Simulation summary

Task: estimate the PBEsol result for monoclinic As1 Cs2 Ga2 O1 P1 (space group Cm) (remark: doubtful).
Answer: direction-averaged optical dielectric constant 6.960 and n_∞ (orientational average) 2.638

Q: What does SevenNet-0 (machine-learned potential) give for a neutral Sc-on-In antisite (site 1 of 2) in ScInAlN3 (space group P3m1) (36-atom cell, from the pure elements)?
A: The formation energy is -3.66 eV.